{"compound": "O vacancy near the amorphous ZrO₂/amorphous Al₂O₃ interface", "system": "a-Al₂O₃ side of interface 1, d = 0.1 Å", "method": "TASK", "remark": "one site in one model; the same calculation in HSE06 missed its lab check", "Et − Ev (-1/-2), a-ZrO₂ [eV]": 4.60}